DFT results

Sc3ZrO(111) in P4/mmm, slab: large; BEEF-vdW, on RPBE's structures (remark: relaxed again into space group Pm-3m); H adsorption energy (BEEF-vdW) -1.03 eV
Ti8C4N(0001) in R-3m, slab: large; BEEF-vdW, on RPBE's structures; H adsorption energy (BEEF-vdW) -1.29 eV
Fe3Al2Si in P-3m1, (10-12) surface; BEEF-vdW, on RPBE's structures; H adsorption energy (BEEF-vdW) -0.58 eV; N adsorption energy (BEEF-vdW) -1.27 eV; hydrogen adsorption energy minus nitrogen adsorption energy with the BEEF-vdW functional 0.68 eV
Pd5CuAs(112) in P4/mmm; BEEF-vdW, on RPBE's structures; H adsorption energy (BEEF-vdW) -0.23 eV; ΔE_CO* (BEEF-vdW) -1.53 eV; ΔΔE_ads(H − CO) from DFT with BEEF-vdW 1.30 eV